Relaxed structures from a DFT study of Ga on Zn's site in MgZn7Se8 (F-43m)

They can include metastable forms and reference structures, such as a clean host or a free molecule. Learned potentials proposed many of the starting structures, and made any amorphous part.

A periodic cell (GaMg4Se32Zn27, charge -1), relaxed in r2SCAN:
64
Lattice="0 11.4043 0 -11.4043 0 0 0 0 11.4043" pbc="T T T"
Zn -8.582 8.523 0.003
Se -1.639 4.311 1.338
Se -9.859 1.258 1.404
Se -4.305 1.361 1.434
Se -9.995 7.116 1.429
Se -4.282 7.145 1.441
Se -7.111 9.912 1.421
Se -7.152 4.189 1.453
Se -1.498 9.907 1.463
Ga -10.504 3.737 1.914
Zn -0.03 8.523 2.847
Zn -2.794 0.035 2.924
Zn -5.712 2.806 2.856
Zn -8.531 5.682 2.893
Zn -2.947 5.666 2.851
Zn -5.671 8.542 2.855
Zn -8.539 11.291 2.877
Se -7.164 1.395 4.247
Se -1.331 1.492 4.163
Se -1.494 7.107 4.227
Se -4.224 9.928 4.24
Se -4.311 4.228 4.3
Se -7.102 7.134 4.278
Se -10.012 9.929 4.293
Se -9.856 4.255 4.392
Zn -0.097 0.03 5.624
Zn -2.797 2.737 5.614
Zn -8.527 2.776 5.75
Zn -5.723 5.665 5.706
Mg -0.036 5.662 5.709
Zn -8.58 8.514 5.701
Zn -2.863 8.514 5.696
Mg -5.697 11.355 5.705
Se -10.003 1.363 7.119
Se -4.227 1.421 7.13
Se -7.116 4.236 7.143
Se -1.497 4.191 7.147
Se -4.293 7.099 7.123
Se -1.433 9.951 7.101
Se -9.966 7.127 7.155
Se -7.176 9.903 7.157
Zn -5.682 2.805 8.515
Zn -0.023 2.805 8.524
Zn -8.582 5.653 8.536
Zn -2.866 5.662 8.537
Zn -0.018 8.525 8.523
Zn -8.583 11.358 8.544
Zn -2.859 11.364 8.534
Zn -5.728 8.51 8.555
Se -7.101 1.371 9.924
Se -1.487 1.425 9.943
Se -9.992 4.218 9.937
Se -4.282 4.214 9.907
Se -7.193 7.119 9.939
Se -1.441 7.111 9.947
Se -9.969 9.896 9.926
Se -4.288 9.943 9.962
Zn -8.538 2.745 11.369
Zn -2.945 2.8 11.382
Mg -5.719 5.66 11.396
Zn -0.057 5.654 11.395
Zn -2.868 8.516 11.396
Mg -0.035 11.345 11.395
Zn -5.718 11.36 11.403

A periodic cell (GaMg4Se32Zn27, charge +1), relaxed in HSE06:
64
Lattice="0 11.4043 0 -11.4043 0 0 0 0 11.4043" pbc="T T T"
Se -4.282 1.431 1.429
Se -7.15 4.253 1.449
Se -1.405 4.26 1.441
Se -9.981 7.139 1.425
Se -7.136 9.987 1.424
Se -1.447 9.951 1.447
Se -9.969 1.473 1.466
Se -4.238 7.151 1.456
Zn -5.708 2.853 2.849
Zn -8.54 5.724 2.812
Zn -5.703 8.552 2.85
Zn -0.008 8.555 2.849
Zn -2.869 11.382 2.812
Ga -0.003 2.85 2.851
Zn -2.869 5.72 2.89
Zn -8.541 11.38 2.888
Se -7.157 1.459 4.243
Se -9.97 4.234 4.229
Se -1.451 7.164 4.245
Se -4.24 9.958 4.244
Se -1.409 1.445 4.257
Se -4.282 4.273 4.27
Se -7.135 7.122 4.271
Se -9.983 9.974 4.274
Mg -5.697 0.005 5.697
Zn -8.541 2.813 5.726
Zn -2.869 2.891 5.723
Zn -5.705 5.704 5.705
Mg -0.018 5.723 5.712
Zn -8.549 8.553 5.708
Zn -2.857 8.553 5.705
Zn -11.373 11.382 5.724
Se -9.983 1.429 7.133
Se -4.24 1.458 7.148
Se -7.136 4.276 7.119
Se -4.275 7.128 7.125
Se -1.429 9.984 7.122
Se -1.446 4.255 7.156
Se -9.946 7.158 7.153
Se -7.154 9.955 7.151
Zn -5.703 2.852 8.554
Zn -0.008 2.853 8.552
Zn -8.551 5.709 8.551
Zn -2.854 5.703 8.554
Zn -5.703 8.555 8.551
Zn -0.002 8.552 8.555
Zn -8.549 11.398 8.553
Zn -2.857 11.401 8.553
Se -1.451 1.457 9.942
Se -7.158 7.161 9.946
Se -9.946 9.954 9.949
Se -7.136 1.43 9.984
Se -4.238 4.246 9.955
Se -9.981 4.278 9.967
Se -1.426 7.123 9.983
Se -4.275 9.981 9.978
Zn -2.87 2.811 11.386
Zn -8.54 2.891 11.381
Zn -11.369 5.721 11.385
Mg -5.696 5.71 11.396
Zn -8.551 8.556 11.397
Zn -2.854 8.553 11.403
Zn -5.706 11.402 11.402
Mg -0.018 11.395 11.383

A periodic cell (GaMg4Se32Zn27, charge -1), relaxed in HSE06:
64
Lattice="0 11.4043 0 -11.4043 0 0 0 0 11.4043" pbc="T T T"
Mg -11.379 0.037 0.024
Zn -5.699 0.012 0.014
Zn -8.496 2.865 0.01
Zn -11.394 5.737 0.006
Mg -5.695 5.718 0.001
Zn -8.563 8.561 0.02
Zn -2.833 8.556 0.011
Se -9.761 1.398 1.441
Se -4.277 1.437 1.43
Se -1.519 4.435 1.389
Se -7.098 9.96 1.431
Se -7.138 4.288 1.474
Se -9.947 7.122 1.451
Se -4.26 7.183 1.452
Se -1.436 9.932 1.465
Ga -0.894 1.962 1.931
Zn -5.712 2.855 2.857
Zn -2.878 5.774 2.894
Zn -11.391 8.536 2.863
Zn -5.719 8.532 2.865
Zn -8.467 11.389 2.895
Zn -2.844 11.392 2.896
Zn -8.612 5.623 2.952
Se -10.056 4.109 4.119
Se -7.128 1.479 4.298
Se -4.28 4.294 4.29
Se -7.136 7.124 4.29
Se -1.428 7.163 4.294
Se -4.267 9.926 4.258
Se -9.957 9.978 4.287
Se -1.457 1.404 4.414
Zn -8.619 2.94 5.635
Mg -11.312 5.63 5.624
Mg -5.686 -0.001 5.713
Zn -2.863 2.883 5.747
Zn -5.709 5.714 5.724
Zn -8.548 8.547 5.726
Zn -2.844 8.558 5.716
Zn -11.371 11.402 5.742
Se -9.946 1.45 7.134
Se -7.142 4.284 7.123
Se -4.274 7.149 7.144
Se -1.42 9.97 7.137
Se -4.26 1.46 7.17
Se -1.427 4.288 7.15
Se -9.959 7.145 7.155
Se -7.146 9.955 7.169
Zn -2.84 0.011 8.543
Zn -11.403 2.856 8.539
Zn -5.724 2.858 8.532
Zn -2.838 5.714 8.548
Zn -11.395 8.552 8.549
Zn -8.553 0.007 8.565
Zn -8.557 5.704 8.565
Zn -5.696 8.57 8.579
Se -1.457 1.467 9.924
Se -4.28 4.274 9.911
Se -7.104 1.425 9.96
Se -9.97 4.279 9.996
Se -1.423 7.147 9.961
Se -7.161 7.169 9.956
Se -9.952 9.951 9.952
Se -4.256 9.995 9.988
Zn -2.876 2.9 11.376

A periodic cell (GaMg4Se32Zn27, net moment 1 μB), relaxed in HSE06:
64
Lattice="0 11.4043 0 -11.4043 0 0 0 0 11.4043" pbc="T T T"
Zn -5.704 -0.001 0.001
Mg -5.695 5.7 0.001
Zn -8.558 8.543 0.007
Se -1.543 4.36 1.341
Se -9.879 1.389 1.421
Se -4.278 1.428 1.426
Se -9.983 7.117 1.426
Se -4.263 7.186 1.441
Se -7.114 9.967 1.419
Se -7.156 4.244 1.454
Se -1.447 9.954 1.454
Ga -11.397 2.9 2.805
Zn -5.699 8.564 2.849
Zn -2.856 11.397 2.846
Zn -5.706 2.848 2.854
Zn -8.53 5.718 2.853
Zn -2.901 5.736 2.852
Zn -0.005 8.548 2.851
Zn -8.527 11.363 2.866
Se -7.159 1.452 4.248
Se -1.456 7.148 4.243
Se -4.241 9.946 4.244
Se -1.444 1.395 4.301
Se -9.876 4.285 4.312
Se -4.275 4.272 4.276
Se -7.113 7.142 4.274
Se -9.98 9.972 4.28
Mg -5.689 0.003 5.696
Zn -8.527 2.834 5.742
Zn -2.855 2.851 5.708
Mg -11.399 5.716 5.717
Zn -5.705 5.699 5.7
Zn -8.548 8.548 5.705
Zn -2.849 8.55 5.702
Zn -11.397 11.392 5.715
Se -9.977 1.419 7.136
Se -7.114 4.28 7.138
Se -4.277 7.129 7.121
Se -7.151 9.953 7.15
Se -1.424 9.977 7.128
Se -4.243 1.458 7.159
Se -1.452 4.247 7.153
Se -9.939 7.162 7.164
Zn -5.701 2.851 8.543
Zn -2.849 5.707 8.548
Zn -11.397 8.56 8.543
Zn -0.006 2.849 8.556
Zn -8.557 5.693 8.562
Zn -5.708 8.55 8.554
Zn -8.546 11.399 8.559
Zn -2.849 11.402 8.554
Se -4.264 4.258 9.92
Se -9.941 9.941 9.942
Se -7.114 1.427 9.966
Se -1.456 1.457 9.955
Se -9.983 4.273 9.986
Se -7.16 7.152 9.953
Se -1.425 7.15 9.957
Se -4.276 9.981 9.975
Zn -8.533 2.847 11.388
Zn -2.9 2.848 11.368
Zn -0.016 5.723 11.381
Zn -2.847 8.56 11.399
Mg -11.397 11.391 11.389

A periodic cell (GaMg4Se32Zn27, charge +1), relaxed in DD-RSH-CAM:
64
Lattice="0 11.4043 0 -11.4043 0 0 0 0 11.4043" pbc="T T T"
Zn -2.853 8.553 0
Se -4.281 1.432 1.431
Se -7.145 4.259 1.443
Se -9.982 7.138 1.426
Se -7.138 9.988 1.426
Se -1.439 9.959 1.441
Se -9.984 1.477 1.472
Se -1.397 4.248 1.453
Se -4.243 7.143 1.451
Zn -5.709 2.853 2.848
Zn -8.543 5.719 2.814
Zn -5.702 8.552 2.85
Zn -0.009 8.556 2.848
Zn -2.865 11.386 2.814
Ga -0.001 2.85 2.851
Zn -2.865 5.717 2.887
Zn -8.544 11.385 2.886
Se -7.152 1.454 4.248
Se -1.4 1.455 4.247
Se -9.985 4.229 4.225
Se -4.245 9.965 4.25
Se -4.28 4.271 4.269
Se -7.137 7.12 4.27
Se -1.445 7.156 4.25
Se -9.984 9.975 4.273
Mg -5.696 0.007 5.695
Zn -8.544 2.815 5.721
Zn -2.865 2.888 5.72
Zn -5.705 5.702 5.703
Mg -0.016 5.72 5.706
Zn -8.549 8.554 5.707
Zn -2.856 8.552 5.704
Zn -11.376 11.386 5.72
Se -9.985 1.43 7.132
Se -4.244 1.453 7.141
Se -7.138 4.274 7.119
Se -1.439 4.26 7.147
Se -9.954 7.149 7.145
Se -4.275 7.127 7.125
Se -7.147 9.963 7.143
Se -1.429 9.985 7.121
Zn -5.702 2.852 8.554
Zn -0.009 2.854 8.552
Zn -8.551 5.708 8.551
Zn -2.852 5.702 8.553
Zn -5.703 8.555 8.551
Zn -0.002 8.552 8.555
Zn -8.55 11.399 8.552
Zn -2.856 11.403 8.554
Se -1.445 1.452 9.95
Se -7.138 1.431 9.985
Se -9.982 4.276 9.968
Se -4.243 4.251 9.963
Se -1.425 7.121 9.985
Se -7.152 7.154 9.953
Se -9.954 9.961 9.957
Se -4.275 9.981 9.979
Zn -2.867 2.814 11.39
Zn -8.543 2.889 11.386
Zn -11.371 5.717 11.39
Mg -5.695 5.709 11.396
Zn -8.552 8.555 11.398
Zn -5.706 11.403 11.403
Mg -0.016 11.4 11.386

A periodic cell (GaMg4Se32Zn27, charge -1), relaxed in DD-RSH-CAM with forces of up to 0.10 eV/Å left:
64
Lattice="0 11.4043 0 -11.4043 0 0 0 0 11.4043" pbc="T T T"
Mg -11.382 0.042 0.027
Zn -5.7 0.013 0.015
Zn -8.499 2.869 0.014
Zn -11.39 5.735 0.01
Zn -8.564 8.562 0.018
Zn -2.832 8.554 0.012
Se -9.778 1.406 1.448
Se -4.279 1.439 1.433
Se -1.502 4.425 1.407
Se -4.265 7.175 1.447
Se -7.102 9.961 1.433
Se -7.133 4.299 1.468
Se -9.941 7.12 1.453
Se -1.428 9.934 1.46
Ga -0.885 1.968 1.939
Zn -5.716 2.856 2.857
Zn -2.874 5.772 2.898
Zn -11.391 8.532 2.863
Zn -5.718 8.531 2.865
Zn -8.471 11.394 2.899
Zn -2.837 11.396 2.893
Zn -8.62 5.614 2.954
Se -10.09 4.093 4.102
Se -7.125 1.475 4.308
Se -4.281 4.292 4.289
Se -7.14 7.12 4.287
Se -1.421 7.157 4.303
Se -4.27 9.934 4.26
Se -9.959 9.977 4.286
Se -1.441 1.419 4.405
Zn -8.628 2.943 5.626
Mg -11.31 5.624 5.617
Zn -11.367 0.002 5.738
Mg -5.684 -0.001 5.712
Zn -2.858 2.887 5.744
Zn -5.709 5.714 5.724
Zn -8.549 8.547 5.726
Zn -2.844 8.56 5.714
Se -9.941 1.451 7.133
Se -7.148 4.281 7.121
Se -1.419 4.297 7.143
Se -9.966 7.135 7.147
Se -4.275 7.149 7.145
Se -1.418 9.972 7.135
Se -4.263 1.456 7.162
Se -7.139 9.961 7.163
Zn -2.839 0.012 8.541
Zn -11.402 2.856 8.534
Zn -5.723 2.858 8.531
Zn -2.838 5.713 8.549
Zn -11.393 8.551 8.548
Zn -8.554 0.005 8.566
Zn -8.559 5.704 8.566
Zn -5.696 8.571 8.58
Se -1.45 1.462 9.926
Se -4.283 4.275 9.92
Se -7.107 1.428 9.962
Se -9.973 4.276 9.996
Se -1.421 7.144 9.962
Se -7.156 7.163 9.962
Se -9.962 9.959 9.96
Se -4.255 9.996 9.989
Zn -2.868 2.897 11.381
Mg -5.694 5.72 11.403

A periodic cell (GaMg4Se32Zn27, net moment 1 μB), relaxed in DD-RSH-CAM:
64
Lattice="0 11.4043 0 -11.4043 0 0 0 0 11.4043" pbc="T T T"
Zn -5.704 0 0.001
Mg -5.694 5.7 0.001
Zn -8.56 8.543 0.008
Se -9.895 1.388 1.422
Se -4.278 1.427 1.429
Se -7.15 4.251 1.447
Se -1.538 4.35 1.35
Se -9.984 7.115 1.428
Se -4.269 7.179 1.436
Se -7.117 9.967 1.42
Se -1.44 9.961 1.448
Ga -11.392 2.904 2.801
Zn -5.697 8.565 2.849
Zn -2.851 11.4 2.846
Zn -5.708 2.848 2.853
Zn -8.533 5.713 2.854
Zn -2.899 5.735 2.854
Zn -0.005 8.548 2.851
Zn -8.53 11.366 2.866
Se -1.449 7.141 4.249
Se -4.245 9.954 4.25
Se -7.154 1.446 4.254
Se -1.431 1.409 4.288
Se -9.892 4.283 4.314
Se -4.275 4.27 4.276
Se -7.114 7.141 4.272
Se -9.981 9.971 4.28
Mg -5.688 0.005 5.695
Zn -8.53 2.834 5.739
Zn -2.851 2.851 5.705
Mg -11.397 5.715 5.715
Zn -5.705 5.698 5.699
Zn -8.548 8.548 5.705
Zn -2.848 8.549 5.7
Zn -11.397 11.396 5.711
Se -9.978 1.42 7.137
Se -7.116 4.279 7.138
Se -1.445 4.254 7.145
Se -4.277 7.129 7.121
Se -7.144 9.961 7.143
Se -1.425 9.978 7.127
Se -4.247 1.452 7.152
Se -9.945 7.156 7.159
Zn -5.699 2.85 8.543
Zn -2.847 5.706 8.548
Zn -11.396 8.561 8.543
Zn -2.848 0 8.555
Zn -0.007 2.85 8.556
Zn -8.558 5.692 8.563
Zn -5.708 8.55 8.553
Zn -8.546 11.399 8.559
Se -4.269 4.263 9.927
Se -9.948 9.946 9.948
Se -7.115 1.429 9.967
Se -1.449 1.451 9.962
Se -9.984 4.271 9.988
Se -7.155 7.146 9.96
Se -1.424 7.15 9.957
Se -4.276 9.981 9.975
Zn -8.537 2.846 11.393
Zn -2.899 2.846 11.37
Zn -0.017 5.72 11.384
Zn -2.846 8.56 11.4
Mg -11.395 11.393 11.389
